Simulation summary

[r²SCAN+rVV10//rev-vdW-DF2] the reaction N2O* → N2* + O* on Mo(110) precovered with 10.7 CO per nm², 1.12 nm² cell (remark: the same calculation in rev-vdW-DF2 missed its lab check on clean surfaces' barriers; the layer rearranges into a higher form than its reference, and a lower one may exist; any barrier to entering the layer is left out): transition-state energy relative to the gas-phase reactant = -1.43 eV
[PBE0-D3(BJ)//ωB97X-D3(BJ)] protonolysis channel of the gas-phase PtCl₂(CO)₂ + (CH₃)₂NNH₂ reaction leading to Pt(CH₃N(CH₃)NH)Cl(CO)₂ + HCl (remark: the same calculation in ωB97M-V missed its lab check on activation energies): ΔH‡(298 K) relative to separated reactants on the singlet surface = 128.0 kJ/mol
[r²SCAN+rVV10] fivefold site of GaF₃(011̄2), reaction Ga(N2H4)2* + 3 F* → Ga vacancy + GaF3(N2H4)2(g) at a top Ga atom (originally bonded to 5 F), surface unit cell of 2.01 nm² (remark: not checked against measurements; a state may be metastable): energy change on desorption of the etch product = 6.15 eV
[G0W0@ωB97X-D3(BJ)//ωB97X-D3(BJ)] gaseous SiCl(NH3), name: amminechlorosilicon (remark: not checked against measurements): binding energy of occupied level 7 counted down from the HOMO, degenerate levels counted once = 16.2 eV, binding energy of occupied level 8 counted down from the HOMO, degenerate levels counted once = 16.6 eV, binding energy of occupied level 9 counted down from the HOMO, degenerate levels counted once = 18.9 eV, binding energy of occupied level 10 counted down from the HOMO, degenerate levels counted once = 24.1 eV, binding energy of occupied level 11 counted down from the HOMO, degenerate levels counted once = 30.0 eV
[rev-vdW-DF2] SiH3CH3 adsorbed on Si-terminated tetragonal MoSi2(112) precovered with 6.5 CH3 per nm², 1.24 nm² cell (remark: the surface itself rearranges; the layer rearranges into a lower form than its reference; may include a further rebuilding of the surface): C-H bond length of the adsorbed species = 1.10 Å, C-Si bond length of the adsorbed species = 1.88 Å, maximum Si–H bond distance in the adsorbate = 1.50 Å
[binary-encounter-Bethe (BEB) theory on G0W0 levels//ωB97X-D3(BJ)] gaseous PhCHO, name: benzaldehyde (remark: not checked against measurements): total electron-impact ionization cross section at 70 eV = 17.0 Å², total electron-impact ionization cross section at 100 eV = 16.7 Å², total electron-impact ionization cross section at 200 eV = 13.4 Å², total electron-impact ionization cross section at 500 eV = 7.94 Å², total electron-impact ionization cross section at 1000 eV = 4.83 Å²
[RPBE] sulfur at the coincidence-lattice interface between the (001) faces of W and TiN, interfacial solute density of one atom per 0.80 nm², 8:9 surface cells in coincidence at 45°, TiN side strained by -0.2% and -0.2% (remark: not checked against measurements; an idealized interface, with no sites tried inside the TiN): E_seg,min (from a bulk W substitutional site, negative if bound) = -3.48 eV
[rev-vdW-DF2] reaction Ni(CH2CHCH2)(Cp)* → Ni(Cp)* + CH2CHCH2* on Ni/Si-terminated NiSi(111) precovered with 2.6 H per nm², 1.16 nm² surface supercell (remark: this method missed its lab check on clean surfaces' barriers; the barrier may be too high, as the path starts above the reactants' lowest state; the layer rearranges into a higher form than its reference, and a lower one may exist): transition-state energy relative to the gas-phase reactant = -0.35 eV, transition-state destabilization relative to the clean surface, both energies referenced to the gas (positive = less stable) = 1.09 eV